DFT results

We ran ωB97M-V/SMD//B3LYP-D4 with no outer waters on the aqueous equilibrium [Ga(H2O)6]³⁺ + HPO4²⁻ ⇌ [Ga(H2PO4)(OH)(H2O)4]⁺ + H2O (ligand, in any protonation state: phosphate) (remark: this method missed its lab check; the method's mean absolute error on like measurements is 8.1 log units) and found that its log10 of the binding constant at 25 °C is 24.4 and its standard Gibbs energy of reaction at 25 °C is -139.1 kJ/mol.